Simulation summary

crystal, symmetry, method, result
orthorhombic CH₄O₂N₂, P2₁2₁2₁, r2SCAN+rVV10 shifted to the HSE06 gap, index of refraction along a at a wavelength of 589 nm 1.65; refractive index nb at 589 nm 1.58; refractive index at 589 nm for light polarized along c 1.64
monoclinic Ba₂ClCo₂F₇, P2₁/m, r2SCAN+U shifted to the HSE06 gap, refractive index n at 589 nm for polarisation normal to (100) 1.60; refractive index nb at 589 nm 1.61; refractive index at 589 nm for light polarized along c 1.64
monoclinic BaKNbSe₄, P2₁/m, r2SCAN+rVV10 shifted to the HSE06 gap, refractive index at 589 nm for light polarized nearly perpendicular to the ab plane 2.53; principal refractive index at 589 nm (5° from a) 2.64; refractive index nb at 589 nm 2.66
rhombohedral Cl₆Li₂ScTl, R3̄, r2SCAN+rVV10 shifted to the HSE06 gap, ordinary-ray index of refraction at a wavelength of 589 nm 1.78; refractive index at 589 nm for light polarized along c 1.83